HSEsol run on Mg4Cd8Zn4Te15Se (No. 1) finished: cell volume per atom = 32 Å³/atom